Calculated properties

1. O vacancy in amorphous In–Ga–Zn–O with a cation ratio In:Ga:Zn of 2:1:2, Δμ = 0 relative to ½O$_{2}$, E$_{F}$ = CBM, sample 6 with 161 atoms: HSE06 (relaxed in HSE06) (remark: a learned potential made the glass; not checked against measurements) formation energy at the most stable site (charge +2) 1.72 eV, formation energy at the most stable site (charge 0) 2.47 eV